{"compound": "the reaction Al(CH3CH(CH2)CH3)3* → Al(CH3CH(CH2)CH3)2* + CH3CH(CH2)CH3* on Al-terminated RuAl(100) precovered with 1.9 (EtCp) per nm²", "system": "1.61 nm² cell", "method": "rev-vdW-DF2", "remark": "this method missed its lab check on clean surfaces' barriers; the layer rearranges into a lower form than its reference; counts from the reactant's rearranged layer; the top may be too high, as its layer is in a higher form than the reactant's; the search may have missed a lower arrangement of the layer", "E_TS − E_IS, with the adsorbed reactant as initial state [eV]": 0.73}
{"compound": "fluorinated monoclinic HfO₂(1̄11) surface with 18.3 F atoms per nm²", "system": "one impact of a neutral 25 eV Ar atom, impinging along the normal, lateral distances 1.88 Å to F raised 1.8 Å above the top and 1.18 Å to F raised 1.2 Å above the top, 0 K slab, depths referenced to the host's top atom (positive below, negative above)", "method": "r2SCAN molecular dynamics", "remark": "the total energy wasn't well conserved; one trajectory, not a mean", "potential energy gained by the system at time 37.9 fs [eV]": 8.58, "potential energy gained by the system at time 71.5 fs [eV]": 14.84, "potential energy gained by the system at time 130.7 fs [eV]": 15.25, "potential energy gained by the system at time 157.1 fs [eV]": 14.19, "potential energy gained by the system at time 184.1 fs [eV]": 13.99, "potential energy gained by the system at time 237.9 fs [eV]": 11.31}
{"compound": "Ag_Ta in ε-TaN(101̄1) (N termination, site depth 0.9 Å)", "method": "r2SCAN+rVV10 on rescaled rev-vdW-DF2 geometries", "remark": "the same calculation in rev-vdW-DF2 missed its lab check on pure metals; a host atom moved far off its site", "substitution energy of Ag for Ta relative to bulk Ag and bulk Ta [eV]": 2.84, "energy of the impurity at this site relative to the same kind of site 3.3 Å deep (negative means more stable here) [eV]": -2.16}
{"compound": "the reactant complex of the gas-phase oxidative addition RhCl(PF3) + CH3OH → RhH(CH3O)Cl(PF3)", "system": "triplet", "method": "ωB97X-D3(BJ)", "length of the O–H bond that is cleaved in the reaction [Å]": 0.97, "MBO(O–H) for the bond broken during the reaction": 0.93, "Rh-O bond distance (bond that forms during the reaction) [Å]": 2.43, "Mayer bond order of the new Rh–O bond made by the reaction": 0.22, "Rh-H bond distance (bond that forms during the reaction) [Å]": 2.60, "Mayer bond order of the new Rh–H bond made by the reaction": 0.00}